First-principles data

Formula & Symmetry & System & Method & Remark & Result \\
\hline
wurtzite GaN & P6₃mc & arsenic-for-nitrogen substitution next to a vacancy on the nitrogen sublattice, lowest-energy configuration for each charge state & r²SCAN & not checked against measurements & relaxation volume (charge 0) 14.6 Å³; slope of the formation energy with tensile biaxial strain in the (001) plane (charge 0) -241 meV/%; slope of the formation energy with tensile strain under uniaxial stress along [100] (charge 0, minimum over orientations) -107 meV/%; slope of the formation energy with tensile strain under uniaxial stress along [100] (charge 0, maximum over orientations) -29 meV/% \\
α-Al₂O₃ & - & rhodium-for-aluminum substitution, lowest-energy configuration for each charge state & HSE & not checked against measurements & relaxation volume (charge -1, Fermi level at the valence band top) 9.4 Å³; relaxation volume (charge -1, Fermi level at the conduction band bottom) 1.2 Å³ \\